First-principles data

gas-phase dissociative electron attachment e⁻ + IrCp(CO)(NH3) → Ir(CO)(NH3)⁻ + Cp by B2GP-PLYP-D3(BJ)//ωB97X-D3(BJ) (remark: not checked against measurements) => 0 K thermochemical threshold energy 2.30 eV
F atom elimination from gaseous CH2=CF upon electron capture to leave the CH2C⁻ anion, parent molecule: 1-fluorovinyl radical by PBE0-D3(BJ)//ωB97X-D3(BJ) (remark: not checked against measurements) => 0 K thermochemical threshold energy 3.51 eV